Computed values

| Compound | Space group | Method | ρ [g/cm3] | Energy relative to competing phases [meV atom⁻¹] | Atomisation energy per atom [eV atom⁻¹] |
|---|---|---|---|---|---|
| rhombohedral ZnCd4Se5 | R3m | r2SCAN+rVV10 | 5.56 | 18 | 2.78 |